Computed values

* HfTiRh<sub>2</sub> [Cmcm, No. 63]: r²SCAN nearest neighbours (Ti–Rh) 2.65 Å, nearest neighbours (Hf–Rh) 2.74 Å
* Ba5As3 [C2/m]: r2SCAN+rVV10 nearest neighbours (Ba–As) 3.22 Å
* La2Pt3AuGa4 [P-4m2]: r²SCAN nearest neighbours (Pt–Ga) 2.48 Å, nearest neighbours (Au–Ga) 2.58 Å, nearest neighbours (La–Ga) 3.34 Å
* KCuMnSe<sub>2</sub>S [Cmcm, No. 63]: r²SCAN nearest neighbours (Cu–S) 2.26 Å, nearest neighbours (Cu–Se) 2.38 Å, nearest neighbours (Mn–Se) 2.55 Å, nearest neighbours (K–S) 3.24 Å
* Mo4FeB3 [I4/mcm]: r²SCAN nearest neighbours (B–B) 1.89 Å, nearest neighbours (Fe–B) 2.28 Å, nearest neighbours (Mo–B) 2.31 Å
* Mn<sub>4</sub>ZnGaN<sub>2</sub> [P-6m2, No. 187]: r²SCAN nearest neighbours (Mn–N) 2.02 Å, nearest neighbours (Mn–Ga) 2.69 Å, nearest neighbours (Mn–Zn) 2.71 Å
* Tl<sub>2</sub>SnBr<sub>6</sub> [I4/m, No. 87]: r2SCAN+rVV10 nearest neighbours (Sn–Br) 2.61 Å, nearest neighbours (Tl–Br) 3.43 Å
* Rb<sub>2</sub>TaNiSe<sub>4</sub> [Fddd, No. 70]: r2SCAN+rVV10 nearest neighbours (Ni–Se) 2.39 Å, nearest neighbours (Ta–Se) 2.41 Å, nearest neighbours (Rb–Se) 3.53 Å
* Y<sub>2</sub>ZrSe<sub>5</sub> [Pnma, No. 62]: r²SCAN nearest neighbours (Zr–Se) 2.64 Å, nearest neighbours (Y–Se) 2.94 Å
* Nb<sub>3</sub>AsP<sub>6</sub>O<sub>24</sub> [R3, No. 146]: r²SCAN nearest neighbours (P–O) 1.48 Å, nearest neighbours (Nb–O) 1.93 Å, nearest neighbours (As–O) 2.02 Å
* Ti<sub>4</sub>V<sub>2</sub>Mo<sub>5</sub> [P-1, No. 2]: r²SCAN nearest neighbours (V–Mo) 2.58 Å, nearest neighbours (Ti–Mo) 2.59 Å
* NaCdSbTe<sub>3</sub> [P2<sub>1</sub>/m, No. 11]: r2SCAN+rVV10 nearest neighbours (Cd–Te) 2.81 Å, nearest neighbours (Sb–Te) 2.85 Å, nearest neighbours (Na–Te) 3.25 Å
* Ce<sub>5</sub>N<sub>4</sub>F [C2/m, No. 12]: r²SCAN nearest neighbours (Ce–N) 2.43 Å, nearest neighbours (Ce–F) 2.63 Å
* Na<sub>2</sub>NpO<sub>3</sub> [C2/m, No. 12]: r2SCAN+U nearest neighbours (Np–O) 2.25 Å, nearest neighbours (Na–O) 2.38 Å
* BaCa2(AsO4)2 [R-3]: r²SCAN nearest neighbours (As–O) 1.68 Å, nearest neighbours (Ca–O) 2.37 Å, nearest neighbours (Ba–O) 2.72 Å
* TiGaSi [Cmcm, No. 63]: r²SCAN nearest neighbours (Si–Si) 2.46 Å, nearest neighbours (Ga–Ga) 2.57 Å, nearest neighbours (Ti–Si) 2.60 Å